DFT results

Task: estimate the r2SCAN result for YbPbF7 (space group P2_1, monoclinic).
Answer: sizes of spin moments (with spin-orbit coupling, Yb) 0.89 μB and net spin moment (with spin-orbit coupling) 0.91 μB per formula unit